DFT results

1. gaseous ZrCl4, partial pressure 10 Pa in 100 Pa of N$_{2}$: unimolecular rate theory on PBE0-D3(BJ) (remark: the same calculation in ωB97M-V missed its lab check on main-group rates) upper bound on the total one-step unimolecular decomposition rate constant, as log10(k/s⁻¹), at 100 °C -48.9, upper bound on the total one-step unimolecular decomposition rate constant, as log10(k/s⁻¹), at 200 °C -35.0, upper bound on the total one-step unimolecular decomposition rate constant, as log10(k/s⁻¹), at 300 °C -26.1, upper bound on the total one-step unimolecular decomposition rate constant, as log10(k/s⁻¹), at 400 °C -19.9
2. CH$_{2}$CO/Ru(0001) adsorption system: RPBE//rev-vdW-DF2 (remark: the same calculation in rev-vdW-DF2 missed its lab check) adsorption energy (negative values indicate binding) -1.10 eV, E$_{f}$ [CH$_{4}$(g)/H$_{2}$O(g)/H$_{2}$(g) reference] 2.85 eV
3. the reaction AlI* → Al* + I* on Mo(110): rev-vdW-DF2 r(Al···I) of the scissile bond in the transition structure 3.16 Å, absolute value of the transition-state imaginary frequency, frozen slab 7 cm-1, net QTAIM charge on the adsorbate in the transition state 0.03 e, ZPE(TS) − ZPE(reactant state) 0.00 eV
4. aq. reaction yielding SiF$_{3}$(NH$_{2}$) + Si(NH$_{2}$)$_{3}$(OP(O)(OH)$_{2}$) from Si(NH$_{2}$)$_{3}$(NHSiF$_{3}$) + H$_{3}$PO$_{4}$, un-ionized molecules at 1 M in pure water, without explicit solvation: PBE0-D3(BJ)/SMD//B3LYP-D4 (remark: checked against only a few measurements) reaction Gibbs energy Δ$_{r}$G at 25 °C -75.8 kJ/mol
5. first transition state in the aqueous oxidation of the Si-Si bond of Si(OH)-Si at a corner of a ten-atom cage cut from silicon and capped with H, as on a (111) face (a cluster model of silicon) by HO2⁻, 3 further explicit waters, etchant at 1 mol/L, multistep oxidation; at this point: Si-O forms: B3LYP-D4/C-PCM Si-Si bond distance (bond to the leaving group) 2.407 Å, modulus of the imaginary frequency ω$_{i}$ 118 cm-1, Si-O distance (forming bond) 2.428 Å, angle of the bond being formed to the leaving-group bond 175 degrees
6. alpha-quartz silicon(IV) oxide, vacancy-carbon pair (V$_{O}$–C$_{Si}$), charge +2, atom: C with 3 O at 1.27 to 1.29 Å, part of the defect: r2SCAN ΔSCF (remark: such values missed their lab check; an unsure alignment; less sure, as charge may have moved towards the hole) ΔE$_{B}$(C 1s) relative to C_Si (q = 0) 1.69 eV
7. bare W(110), reaction MoCl5 → MoCl4* + Cl* at a full inhibitor layer of benzaldehyde (bound by benzaldehyde → C7H5O* + ½ H2; 2.0 per nm²), less one molecule per cell,, 1.48 nm² cell: r2SCAN+rVV10 partial charge of the reacting W atom at the transition state from Bader analysis 0.28 e, partial charge of the reacting Mo atom at the transition state from Bader analysis 1.08 e, partial charge of the reacting Cl atom at the transition state from Bader analysis -0.60 e
8. the reaction NH3* → NH2* + H* on Rh(111) precovered with 2.0 CH2CHCH2 per nm², 1.01 nm² cell: rev-vdW-DF2 (remark: this method missed its lab check on clean surfaces' barriers) energy barrier for the surface reaction from the adsorbed initial state 1.29 eV, reverse activation barrier from the separately adsorbed products 1.28 eV, transition-state energy referenced to the vapour-phase reactant 0.38 eV, transition-state destabilization relative to the clean surface, both energies referenced to the gas (positive = less stable) 0.15 eV
9. gallium mononitride, gallium-on-nitrogen antisite defect (Ga$_{N}$), spin magnetic moments of 0 and 1 μB in charge states +4 and +3, respectively: HISS (remark: one charge is never the lowest (negative U); an unsure charge correction; such barriers missed their lab check, and real ones can be far lower) Marcus barrier for conduction-band electron capture by the +4 charge state 1.26 eV, ΔE$_{b}$ for hole capture, q = +3 (classical, from potential energy curves along the configuration coordinate) 0.15 eV, E$_{b}$ (Marcus), hole capture, q = +3 0.12 eV
10. cubic aluminium (Fm-3m, No. 225), relaxed [111] tensile loading at a fixed hydrostatic pressure of 4 GPa, with the pressurized crystal as the stress and strain reference: DFT-r2SCAN lateral strain ε$_{lat}$ parallel to [1-10] at 1% axial extension -0.3 %, lateral strain ε$_{lat}$ parallel to [1-10] at 2.5% axial extension -0.6 %, lateral strain ε$_{lat}$ parallel to [1-10] at 5% axial extension -1.2 %, lateral strain ε$_{lat}$ parallel to [1-10] at 7.5% axial extension -1.6 %, lateral strain ε$_{lat}$ parallel to [1-10] at 10% axial extension -2.0 %, lateral strain ε$_{lat}$ parallel to [1-10] at 12.5% axial extension -2.3 %
11. H-covered InP(001)-2×2, neutral Ga atom on In's site, one H on each dimer, 1.39 nm² cell: ωB97M-V//r2SCAN+rVV10 (remark: r2SCAN+rVV10 missed its lab check) segregation energy from the tenth atomic layer to the second atomic layer (negative if favourable) 0.06 eV, segregation energy from the tenth atomic layer to the fourth atomic layer (negative if favourable) -0.20 eV, segregation energy from the tenth atomic layer to the sixth atomic layer (negative if favourable) 0.00 eV, segregation energy from the tenth atomic layer to the eighth atomic layer (negative if favourable) -0.06 eV
12. β-Si$_{3}$N$_{4}$(0001) with a mixed termination of 6.0 NH$_{2}$ nm⁻² and 6.0 NH nm⁻², etch step (*N)2SiF2 + HCOOH(g) → (*N)SiF2(OCHO) + *NH (HCOOH breaking the Si-N back bond; once the site has reacted with 1 HF; the site also has a dative bond to *NH2), supercell cross-section 1.50 nm²: transition-state theory on RPBE//r2SCAN+rVV10 (remark: r2SCAN+rVV10 missed its lab check on barriers) log₁₀[r(1 Torr, 250 °C)/s⁻¹] for reaction from the gas phase (r per free site) -40.6, log₁₀[r(1 Torr, 600 °C)/s⁻¹] for reaction from the gas phase (r per free site) -24.6, log10(k/s⁻¹) for barrier crossing from the adsorbed state at 25 °C -61.6, log10(k/s⁻¹) for barrier crossing from the adsorbed state at 250 °C -30.4